## W2Mo2S3Te5 in Pm, +1.5% uniaxial strain along [100]
optB88-vdW results
m_h* (harmonic average over directions): 1.634 m_e
E(ε) − E(0): 2.154 meV atom⁻¹
uniaxial stress (tension positive): 1.883 GPa

## AlScCu₂O₄ in C2/m, No. 12, uniaxial [010] strain of +0.5%
r2SCAN results
remark: doubtful
m_h* (harmonic average over directions): 4.954 m_e

## TiSnBa₂O₆ in P4/mmm, No. 123, [100]–[001] shear strain: +1.5%
optB88-vdW results
m_h* (harmonic average over directions): 1.134 m_e

## ZrHfS₄ in P3̄m1, No. 164, +2.4% (0001) biaxial strain
PBE+D3(BJ) results
m_h* (harmonic average over directions): 0.674 m_e
E(ε) − E(0): 11.99 meV atom⁻¹
average in-plane stress (tensile positive): 3.646 GPa

## AlB₅N₆ in P6̄2m, No. 189, uniaxially strained by -4.5% along [11̄00], zero transverse strain
PBE+D3(BJ) results
m_h* (harmonic average over directions): 1.075 m_e
E(ε) − E(0): 48.71 meV atom⁻¹
uniaxial stress (tension positive): -37.62 GPa

## AlGaInP₃ in Cm, No. 8, uniaxial [010] strain of +1%
PBEsol results
m_h* (harmonic average over directions): 0.239 m_e
E(ε) − E(0): 0.732 meV atom⁻¹
uniaxial stress (tension positive): 1.109 GPa

## cubic CsSnBr3 in Pm-3m
GLLB-SC results
m_h* (harmonic average over directions): 0.106 m_e

## SnSrS₃ in Pnma, No. 62, uniaxial [100] strain of +1.5%
PBE+D3(BJ) results
m_h* (harmonic average over directions): 0.839 m_e
E(ε) − E(0): 0.880 meV atom⁻¹
uniaxial stress (tension positive): 0.796 GPa

## AlB3N4 in Imm2, at 1 GPa
GFN1-xTB (tight binding) results
remark: doubtful: it relaxed to a cell whose proportions differ from the given one's by over 8%
m_h* (harmonic average over directions): 1.346 m_e

## β-silicon nitride
r2SCAN results
m_h* (harmonic average over directions): 1.013 m_e

## Zn₄Mg₂SSe₅ in P3m1, No. 156
mBJ results
m_h* (harmonic average over directions): 0.645 m_e

## GaIn₂AlO₆ in R3, No. 146
PBE results
m_h* (harmonic average over directions): 1.759 m_e

## TiHfPb₂O₆ in P4mm, No. 99, +1.5% (100) biaxial strain
PBE results
m_h* (harmonic average over directions): 0.582 m_e
E(ε) − E(0): 3.255 meV atom⁻¹
average in-plane stress (tensile positive): 2.706 GPa

## HfGe₂SiO₈ in Pmmm, No. 47, in the unit cell of HfSn₂SiO₈
PBEsol results
m_h* (harmonic average over directions): 1.913 m_e

## Sn₂ZrHfO₈ in P2, No. 3
r2SCAN results
remark: doubtful
m_h* (harmonic average over directions): 2.413 m_e

## InScN₂ in Pm, No. 6
PBEsol results
m_h* (harmonic average over directions): 0.576 m_e
ΔE relative to the P2/m configuration: -11.83 meV atom⁻¹

## SnSi₃O₈ in Immm, No. 71
PBEsol results
m_h* (harmonic average over directions): 1.317 m_e
G_Hill: 149.5 GPa
Young's modulus (Voigt–Reuss–Hill average): 375.5 GPa
Poisson's ratio ν_H in the Hill approximation: 0.256
longitudinal wave velocity of the polycrystalline aggregate: 9.430 km s⁻¹

## NaBiTi2O6 in C2/m, -2% biaxial strain in the (100) plane
PBE results
remark: doubtful
m_h* (harmonic average over directions): 1.702 m_e

## Pb3ZrTi2O9 in Pmm2, +2% biaxial strain in the (010) plane
GLLB-SC results
m_h* (harmonic average over directions): 0.663 m_e

## sodium carbonate (Na₂CO₃) in P6₃/mmc, No. 194, +4.5% (0001) biaxial strain
r2SCAN results
remark: doubtful
m_h* (harmonic average over directions): 2.399 m_e

## Sb₂SSeI₂, nanosheet, +3% equibiaxial in-plane strain
PBE+D3(BJ) results
remark: doubtful
m_h* (harmonic average over directions): 5.614 m_e

## Ge₄P₂BrCl, nanosheet, uniaxial strain ε_yy = +6%, y in-plane and ⊥ shortest lattice vector
PBEsol results
remark: doubtful
m_h* (harmonic average over directions): 0.483 m_e

## TiO2 in P42/nmc, on the lattice of HfO2
WC results
m_h* (harmonic average over directions): 1.201 m_e
observed: unstrained TiO2 (anatase, I41/amd): hole mass 0.8 m_e (298 K)

## W₂CuLi₂O₈ in P1̄, No. 2, uniaxial [100] strain of +3%
revPBE results
remark: doubtful
m_h* (harmonic average over directions): 1.621 m_e

## CdPbSSe in P3m1, No. 156
SCAN results
m_h* (harmonic average over directions): 0.522 m_e

## Ge₂NF in Aem2, No. 39
PBEsol results
remark: doubtful
m_h* (harmonic average over directions): 0.641 m_e

## Li2TaNbO6 in C2, -3% biaxial strain in the (001) plane
PBE results
m_h* (harmonic average over directions): 1.512 m_e
E(ε) − E(0): 18.71 meV atom⁻¹
average in-plane stress (tensile positive): -8.049 GPa

## Sr2AlNbO6 in P4/mmm, -0.75% uniaxial strain along [100]
PBE results
m_h* (harmonic average over directions): 1.253 m_e
E(ε) − E(0): 0.664 meV atom⁻¹
uniaxial stress (tension positive): -2.362 GPa

## GaBO₂S in Ima2, No. 46
PBEsol results
m_h* (harmonic average over directions): 3.142 m_e

## GeSi₂ in Cm, No. 8, external pressure of 2 GPa
mBJ results
m_h* (harmonic average over directions): 0.244 m_e

## CaGa2Se4 in I-4
r2SCAN results
m_h* (harmonic average over directions): 1.083 m_e

## ScGaBN₃ in P3m1, No. 156
r2SCAN results
m_h* (harmonic average over directions): 0.630 m_e